Calculated properties

According to DFT-r2SCAN, the (100) ordered InAs0.5P0.5 surface (P-4m2) has a surface energy γ of 0.64 J m-2.

According to r²SCAN+rVV10, the (111) SrY2Te4 surface (P2/m) has a surface energy γ of 0.44 J m-2.

According to r²SCAN+rVV10, the (101) surface of chalcopyrite ZnGeSb2 (I-42d) has a surface energy γ of 0.74 J m-2.

At the DFT-r2SCAN level, the (100) facet of gadolinium nickelate (GdNiO3) (Pnma) shows a surface energy γ of 1.45 J m-2.

At the DFT-r2SCAN level, the (100) LiCaBi surface (Pnma) shows a surface energy γ of 0.71 J m-2.

At the DFT-r2SCAN level, the (110) surface of Mg3SbN (Pm-3m) shows a surface energy γ of 1.08 J m-2.

According to DFT-r2SCAN, the (101) facet of dinickel boride (Ni2B) (I4/mcm) (nonmagnetic calculation) has a surface energy γ of 2.51 J m-2.

According to DFT-r2SCAN, the (010) surface of CaGeN (C2/m) (another cut) has a surface energy γ of 1.07 J m-2.

According to r²SCAN+rVV10, the (111) facet of CLYC (CLYC) has a surface energy γ of 0.28 J m-2.

At the r²SCAN+rVV10 level, the (010) ordered Hg0.4Cd0.4Zn0.2Te surface (Cm) shows a surface energy γ of 0.33 J m-2.

At the r²SCAN+rVV10 level, the (111) RbH3P2O6 surface (P-1) shows a surface energy γ of 0.34 J m-2.

According to DFT-r2SCAN, the (102) CaNi2GeAs surface (I4mm) (nonmagnetic calculation) has a surface energy γ of 1.03 J m-2.

At the r²SCAN+rVV10 level, the (110) C11H15BF2 surface (P-1) shows a surface energy γ of 0.16 J m-2.

At the DFT-r2SCAN level, the (100) TaVMo surface (Imma) shows a surface energy γ of 3.26 J m-2.

At the DFT-r2SCAN level, the (001) facet of Ca122 (CaFe2As2) (I4/mmm) shows a surface energy γ of 0.61 J m-2.

At the DFT-r2SCAN level, the (101) LiHgPS4 surface (I-4) shows a surface energy γ of 0.21 J m-2.

At the r²SCAN+rVV10 level, the (010) surface of HgCdO2 (C2/m) shows a surface energy γ of 0.97 J m-2.

At the DFT-r2SCAN level, the (101) surface of Cs5AgO2Te (P4/mmm) (remark: may be polar) shows a surface energy γ of 0.24 J m-2.

According to DFT-r2SCAN, the (21-30) C14 TbMg2 surface has a surface energy γ of 1.01 J m-2.

At the DFT-r2SCAN level, the (11-20) MnAl2Si surface (P63/mmc) shows a surface energy γ of 1.35 J m-2.

At the DFT-r2SCAN level, the (110) beta-silicon triboride surface shows a surface energy γ of 2.04 J m-2.

At the DFT-r2SCAN level, the (103) ordered MgTe0.25Se0.5S0.25 surface (I-42m) shows a surface energy γ of 0.63 J m-2.

At the DFT-r2SCAN level, the (103) surface of ReCoBe (Imma) shows a surface energy γ of 3.29 J m-2.

At the DFT-r2SCAN level, the (20-1) K2GeOS2 surface (C2/m) shows a surface energy γ of 0.25 J m-2.

According to r²SCAN+U, the (211) surface of Ba7SrTi8O24 (I4mm) has a surface energy γ of 1.11 J m-2.

At the DFT-r2SCAN level, the (111) surface of Fe2Al9 (P21/c) shows a surface energy γ of 1.31 J m-2.

According to r²SCAN+rVV10, the (001) KZrS2F surface (P21/m) has a surface energy γ of 0.27 J m-2.

At the DFT-r2SCAN level, the (152) ordered Cd0.2Zn0.8S surface (Imm2) shows a surface energy γ of 0.52 J m-2.

At the DFT-r2SCAN level, the (11-20) surface of La2Mn3Cu9Sb7 (P-6) shows a surface energy γ of 0.79 J m-2.

According to DFT-r2SCAN, the (010) surface of Si2ON2 (Cmc21) has a surface energy γ of 2.27 J m-2.

According to DFT-r2SCAN, the (111) facet of magnesium diselenite (MgSe2O5) (Pbcn) has a surface energy γ of 0.38 J m-2.

According to DFT-r2SCAN, the (102) ordered Hg0.75Zn0.25Te surface (I-42m) has a surface energy γ of 0.19 J m-2.